First-principles data

[HSE06 ΔSCF on r2SCAN geometries] alpha-SnO (P4/nmm), Y on Sn's site, charge +1, atom: Sn with 4 O at 2.18 to 2.22 Å, 3.8 Å from the defect (remark: such values missed their lab check, which had only other elements): Sn 3d binding energy shift with respect to the pristine bulk = 0.32 eV